{"compound": "orthorhombic BaZn2(BO3)2", "space_group": "P212121", "system": "wavelength: 193, thickness: 1000, diameter: 30, bias: 2, gap: HSE06, bands: semilocal", "method": "AMSET (on r2SCAN's bands)", "μe in the photodiode [cm2/V·s]": 15.6, "μp in the photodiode [cm2/V·s]": 0.1}
{"compound": "tetragonal Ba3Sc2O5Cl2", "space_group": "I4/mmm", "method": "AMSET (on r2SCAN's bands)", "μe in the photodiode [cm2/V·s]": 26.9, "μp in the photodiode [cm2/V·s]": 3.5}
{"compound": "monoclinic arsenic triselenide", "method": "AMSET (on r2SCAN's bands)", "μe in the photodiode [cm2/V·s]": 34.4, "μp in the photodiode [cm2/V·s]": 35.3}
{"compound": "orthorhombic AuAsS", "space_group": "Pca21", "system": "wavelength: 980, thickness: 1500, diameter: 20, bias: 2, gap: G0W0, bands: hse06", "method": "AMSET (on HSE06's bands)", "μe in the photodiode [cm2/V·s]": 317.4, "μp in the photodiode [cm2/V·s]": 107.1}
{"compound": "orthorhombic BaLuAgSe3", "space_group": "Cmcm", "method": "AMSET (on HSE06's bands)", "μe in the photodiode [cm2/V·s]": 20.4, "μp in the photodiode [cm2/V·s]": 23.3}
{"compound": "monoclinic Ag5SbS4", "space_group": "Cc", "system": "wavelength: 355, thickness: 2000, diameter: 50, bias: 3, gap: HSE06, bands: semilocal", "method": "AMSET (on r2SCAN's bands)", "μe in the photodiode [cm2/V·s]": 32.0, "μp in the photodiode [cm2/V·s]": 8.3}
{"compound": "monoclinic Tl2CeSe3", "space_group": "P21/m", "method": "AMSET (on r2SCAN's bands)", "μe in the photodiode [cm2/V·s]": 0.1, "μp in the photodiode [cm2/V·s]": 10.5}
{"compound": "trigonal silver aluminum sulfide (AgAlS2)", "space_group": "P3m1", "method": "AMSET (on r2SCAN's bands)", "μe in the photodiode [cm2/V·s]": 57.1, "μp in the photodiode [cm2/V·s]": 7.4}